Simulation summary

We ran rev-vdW-DF2 on N2 adsorbed on Ir(211) and found that its nearest-neighbour N_ads–Ir_surf distance is 1.93 Å and its intra-adsorbate N–N bond length is 1.12 Å.